{"compound": "Rb2CuCl2Br2", "space_group": "Cmce", "method": "hybrid DFT (HSE06)", "maximum atom-resolved spin moment [Bohr magnetons]": 0.594}
{"compound": "MnAuO3", "space_group": "P21/m", "system": "(100) surface, 8.9 Å film", "method": "r²SCAN+rVV10", "remark": "not the ground state", "maximum atom-resolved spin moment [Bohr magnetons]": 3.771}
{"compound": "GdSF", "space_group": "No. 129", "system": "neutral F-site vacancy, 24 atoms/cell", "method": "DD-r²SCANH", "remark": "doubtful", "maximum atom-resolved spin moment [Bohr magnetons]": 6.806}
{"compound": "Ti2MnTe6", "space_group": "P-3m1", "method": "hybrid DFT (HSE06)", "maximum atom-resolved spin moment [Bohr magnetons]": 3.904}